The recoil ejection of Cl from the surface of H-terminated Si(111) (one H per surface Si) after addition of 1.7 HCl per nm² (Cl atom 0.26 Å below the topmost atom, with 1 Cl-Si bond to the surface, recoil along the outward surface normal, 1.15 nm² cell, 0 K) was studied in RPBE on r2SCAN geometries (remark: the same calculation in r2SCAN missed its lab check on differences between elements' cohesive energies), where its energy to remove a neutral Cl atom to infinity without relaxation equals 3.90 eV. The recoil ejection of GeH2 from the surface of HF-modified H:Si<sub>0.5</sub>Ge<sub>0.5</sub>(100)-(2×1) (3.3 added HF/nm², originally one H per dimer atom) (whole GeH<sub>2</sub> group kicked along the outward surface normal, 2 Ge–Si bonds to the surface, group's Ge atom 3.16 Å below the topmost atom, 1.22 nm² cell, 0 K) was studied in r2SCAN meta-GGA (remark: not checked against measurements), where its energy cost of removing a neutral GeH<sub>2</sub> group with both fragment and surface held rigid equals 4.58 eV.